Compound  Symmetry  Functional  Lowest q = 0 optical phonon frequency ν_opt (minus sign if imaginary) [1/cm]  Electron-phonon coupling strength λ  Electron mean free path λ (300 K) [nm]
V₅Al  Cmmm  PBEsol  146.2  0.767  2.013